Simulation summary

r2SCAN meta-GGA run on amorphous La35Ti35Nb30 oxide (remark: a learned potential made the glass) finished: static dielectric constant = 25.5
r2SCAN meta-GGA run on amorphous Sn52In37Zn11 oxide (remark: a learned potential made the glass) finished: static dielectric constant = 13.9
r2SCAN meta-GGA run on amorphous Si82H18 (mass density 2.229 g cm⁻³) (remark: a learned potential made the glass) finished: static dielectric constant = 13.3
r2SCAN with HSE06's shift run on amorphous 61Al2O3–39Nb2O5 (mol%) (remark: a learned potential made the glass) finished: theoretical Tauc gap = 4.26 eV, refractive index at 633 nm = 1.932
r2SCAN+rVV10 run on amorphous Si0.53Ca0.47O0.813N0.478 (remark: a learned potential made the glass) finished: density = 2.952 g/cm³, Young's modulus = 110 GPa, mean coordination of the cations = 4.97, mean bond length = 2.114 Å, formation energy = -2.49 eV/atom
r2SCAN+rVV10 run on amorphous Ge31Te48Se21 (remark: a learned potential made the glass) finished: density = 5.008 g/cm³, Young's modulus = 19.2 GPa, mean coordination = 2.65, mean bond length = 2.575 Å, formation energy = -0.0166 eV/atom
r2SCAN meta-GGA run on amorphous 57.1La2O3–21.4Al2O3–10.7HfO2–10.7ZrO2 (mol%) (remark: a learned potential made the glass) finished: static dielectric constant = 22.0
r2SCAN with HSE06's shift run on amorphous Ge19Se43Te38 (remark: a learned potential made the glass) finished: refractive index at 1550 nm = 3.182
r2SCAN meta-GGA run on amorphous Ge21As9Se61Te9 (remark: a learned potential made the glass) finished: static dielectric constant = 9.55
r2SCAN+D3 run on amorphous Ge33As12Se55 (remark: a learned potential made the glass) finished: formation energy = -0.123 eV/atom
r2SCAN meta-GGA run on amorphous Ge11Sb8Se81 (remark: a learned potential made the glass) finished: static dielectric constant = 9.11
r2SCAN+D3 run on amorphous Ge16As6Se69.4Te8.6 (remark: a learned potential made the glass) finished: formation energy = -0.0689 eV/atom
r2SCAN with HSE06's shift run on amorphous 28.6Al2O3–57.1SnO2–14.3In2O3 (mol%) (remark: a learned potential made the glass) finished: refractive index at 633 nm = 1.930
r2SCAN meta-GGA run on amorphous 33.3La2O3–66.7SrO (mol%) (remark: a learned potential made the glass) finished: static dielectric constant = 18.5
r2SCAN+rVV10 run on amorphous Zn53Ga38Hf9 oxide (remark: a learned potential made the glass) finished: density = 5.899 g/cm³, Young's modulus = 101 GPa, mean coordination of the cations = 4.53, mean bond length = 1.963 Å, formation energy = -2.00 eV/atom
r2SCAN+rVV10 run on amorphous 47.3Al2O3–31.2B2O3–21.4TiO2 (mol%) (remark: a learned potential made the glass) finished: density = 2.875 g/cm³, Young's modulus = 112 GPa, mean coordination of the cations = 4.19, mean bond length = 1.720 Å, formation energy = -2.97 eV/atom